Simulation summary

| compound | case | method | remark | ¹⁷O NMR quadrupolar coupling parameter C_Q [MHz] |
|---|---|---|---|---|
| amorphous InGaZnO4 of low density (5.24 g/cm³) | O atom (bonded to 3 In and 1 Zn; 3.51 Å from the defect) at an O vacancy holding one H (charge -1; as H on metal; the missing O was bonded to 2 In and 1 Ga; nearest metals In at 1.6 Å, In at 2.0 Å, In at 2.9 Å, In at 3.5 Å and Ga at 3.5 Å) | HSE06 on r2SCAN geometries | such values missed their lab check; a learned potential made the glass; metals trap two of the electrons, and in HSE06 such forms are almost never as stable as charge +1 | 2.10 |